DFT results

cubic ThFe<sub>4</sub>P<sub>12</sub> (Im-3), neutral point defect Li<sub>i</sub>, 34 atoms per supercell by GGA-PBEsol -> maximum atomic displacement in the host lattice 0.286 Å
ZrTa<sub>2</sub>WC<sub>4</sub>, (11-20)-oriented slab, approximately 8 Å thick by HSE -> density of states N(E) averaged over approximately E<sub>F</sub> ± 0.2 eV 0.301 states/eV per atom
alpha-UO<sub>3</sub> (10-10) (P-3m1), t<sub>film</sub> = 19.5 Å by r2SCAN+D3(BJ) -> CBM depth below vacuum 5.60 eV
tetragonal SrY<sub>4</sub>In<sub>5</sub> (110) (P4/mmm), t<sub>film</sub> = 10.6 Å by GGA-PBEsol -> E<sub>vac</sub> − E<sub>F</sub> 3.45 eV